First-principles data

| crystal | system | method | remark | result |
|---|---|---|---|---|
| OH adsorbed on CO-precovered Mo(110) with 7.1 CO per nm² | 1.12 nm² cell | rev-vdW-DF2 | - | sum of net atomic Bader charges over the adsorbate -0.57 e; change in work function due to adsorption -0.28 eV; top harmonic vibrational frequency of the adsorbed species 3541 cm⁻¹ |
| CH3OH on Ru(0001) with 1.9 chd nm⁻² preadsorbed | 1.59 nm² cell, chd: 1,3-cyclohexadiene | rev-vdW-DF2 | - | sum of net atomic Bader charges over the adsorbate -0.03 e; change in work function due to adsorption -0.04 eV; top harmonic vibrational frequency of the adsorbed species 3358 cm⁻¹ |
| CH3N(CH3)CH2C(CH2)O/NiSi(010) (Ni/Si-terminated, axis convention b < a < c) | - | rev-vdW-DF2 | - | sum of net atomic Bader charges over the adsorbate -1.62 e; ΔΦ (after minus before adsorption) at one adsorbate per 1.16 nm² -1.16 eV; top harmonic vibrational frequency of the adsorbed species 3074 cm⁻¹ |
| CH3CH2I adsorbed on Rh(111) precovered with 1.9 (EtCp) per nm² | 1.57 nm² cell | rev-vdW-DF2 | - | sum of net atomic Bader charges over the adsorbate 0.13 e; change in work function due to adsorption -0.17 eV; top harmonic vibrational frequency of the adsorbed species 3032 cm⁻¹ |
| cyclo-CCHCHCHCHCH adsorption structure on RuAl(110) with Al/Ru surface termination | - | rev-vdW-DF2 | - | sum of net atomic Bader charges over the adsorbate -1.15 e; ΔΦ (after minus before adsorption) at one adsorbate per 1.01 nm² -0.52 eV; top harmonic vibrational frequency of the adsorbed species 3054 cm⁻¹ |
| SiH3 adsorbed on Si-terminated tetragonal MoSi2(112) precovered with 1.8 C6H6 per nm² | 1.65 nm² cell | rev-vdW-DF2 | an adsorbed state may be short-lived | sum of net atomic Bader charges over the adsorbate -0.06 e; change in work function due to adsorption 0.12 eV; top harmonic vibrational frequency of the adsorbed species 2117 cm⁻¹ |
| CO adsorbed on GaN(0001) with 3/4 of the surface Ga atoms capped by H | coverage 0.95 per nm², intact | r²SCAN+rVV10 | the slab has an unscreened polarization field | adsorbate charge state from Bader charge analysis (net charge, electron gain negative) 0.05 e; vacuum energy level shift on adsorption -0.40 eV |
| SiMe3(NHSiMe3) adsorbed on Si0.5Ge0.5(100)-(2×1), with one Cl on each dimer atom | coverage 0.82 per nm², intact | r²SCAN+rVV10 | one random arrangement of the alloy | adsorbate charge state from Bader charge analysis (net charge, electron gain negative) 0.02 e; vacuum energy level shift on adsorption 0.02 eV |
| Hf(CH3NCH2)(N(CH3)2)3 adsorbed on Si-terminated HfSi(210) (axes b < c < a) | - | rev-vdW-DF2 | - | sum of net atomic Bader charges over the adsorbate -0.73 e; ΔΦ (after minus before adsorption) at one adsorbate per 2.14 nm² -0.71 eV; top harmonic vibrational frequency of the adsorbed species 3075 cm⁻¹ |
| Ni(CH2CHCH)Cp adsorbed on Al-terminated NiAl(100) | - | rev-vdW-DF2 | - | sum of net atomic Bader charges over the adsorbate -3.86 e; ΔΦ (after minus before adsorption) at one adsorbate per 1.0 nm² -0.39 eV; top harmonic vibrational frequency of the adsorbed species 3074 cm⁻¹ |
| SiCl2F adsorbed on Co/Si-terminated CoSi2(110) | - | rev-vdW-DF2 | - | sum of net atomic Bader charges over the adsorbate -0.20 e; ΔΦ (after minus before adsorption) at one adsorbate per 1.21 nm² 0.41 eV; top harmonic vibrational frequency of the adsorbed species 835 cm⁻¹ |
| hydrogen atom adsorbed on Al/Ir-terminated IrAl (110) at a CH2CHCH2 precoverage of 2.9 per nm² | 1.02 nm² cell | rev-vdW-DF2 | - | sum of net atomic Bader charges over the adsorbate -0.16 e; change in work function due to adsorption -0.04 eV; top harmonic vibrational frequency of the adsorbed species 1990 cm⁻¹ |